First-principles data

We ran transition-state theory on r2SCAN-D4//PBE0-D3(BJ) on the gas-phase reaction SiH3(StBu) → SiH2 + tBuSH (remark: not checked against measurements; the saddle lies below the separated products) and found that its log10 k_uni (s⁻¹) in the high-pressure limit at 200 °C is -14.6, its log10 k_uni (s⁻¹) in the high-pressure limit at 300 °C is -8.9 and its log10 k_uni (s⁻¹) in the high-pressure limit at 400 °C is -5.0. We ran transition-state theory on CCSD(T)//PBE0-D3(BJ) on the gas-phase reaction Ta(NEt)(OiPr)3 → Ta(NEt)H(OiPr)2 + Me2CO (remark: not checked against measurements; the saddle lies below the separated products) and found that its log10 k_uni (s⁻¹) in the high-pressure limit at 200 °C is -8.0, its log10 k_uni (s⁻¹) in the high-pressure limit at 300 °C is -4.2 and its log10 k_uni (s⁻¹) in the high-pressure limit at 400 °C is -1.6.